CdI2-type hafnium diselenide, (0001)-plane biaxial strain: -1.2%
functional: r²SCAN+D3(BJ)
remark: without LO-TO splitting
top zone-centre optical mode: 228 1/cm

InGa$_2$P$_3$ [I$\bar{4}$m2, tetragonal], (001)-plane biaxial strain: +1.2%
functional: LDA
calculated smallest valence-to-conduction band gap at the same k-point: 0.906 eV

TaMo$_2$ [P4/mmm, tetragonal]
functional: LDA
ΔE$_f$: -0.2 eV per atom

CaNiSn [P4/nmm], on the lattice of CaNiGe
functional: OFR2
mean density of states in a window of roughly ±0.2 eV centred on E$_F$: 0.686 states/eV per atom

Cu$_2$ZnSiS$_2$Se$_2$ [Fmm2, orthorhombic], (001)-plane biaxial strain: -1%
functional: MACE-MPA-0 (machine-learned potential)
cell volume per atom: 20 Å3/atom

cobalt diantimonide [I4/mcm, tetragonal]
functional: r²SCAN
remark: without LO-TO splitting
top zone-centre optical mode: 160 1/cm

BaSrPd$_2$As$_2$ [P$\bar{3}$m1, trigonal]
functional: r²SCAN
mass per unit volume: 6.517 g/cc
mean distance to the closest neighbouring atom: 2.795 Å
a: 4.321 Å
unit-cell parameter c: 9.259 Å
average of the 3 shortest interatomic distances from the Pd site: 2.495 Å

Rb$_3$Ag$_3$Sb$_2$ [R$\bar{3}$m, rhombohedral]
functional: HSE
remark: doubtful: it includes the strain energy of another functional's geometry
ΔE$_f$: -0.4 eV per atom

Bi₄AlIn₄Sb [P1]
functional: r²SCAN
mean density of states in a window of roughly ±0.4 eV centred on E$_F$: 0.063 states/eV per atom
energy relative to the composition-weighted average of In$_4$AlSb$_5$ and In$_4$AlBi$_5$ in their I$\bar{4}$ forms: 1.585 meV atom⁻¹

half-Heusler TiPtGe, (110)-plane biaxial strain: -3%
functional: HSE
calculated band gap: 1.5 eV

C$_5$Ge$_4$Si$_3$ [P3m1, trigonal]
functional: PET-OMat-S (machine-learned potential)
ΔE$_f$: 0.6 eV per atom

Mg$_4$TiAg [P4/mmm, tetragonal]
functional: GGA-PBEsol
bulk modulus: 56 GPa